DFT results

Compound, Space group, Functional, Total magnetic moment per atom [Bohr magnetons per atom]
NaPd2Se3, "P-3m1, no. 164", r2SCAN+rVV10, 0.00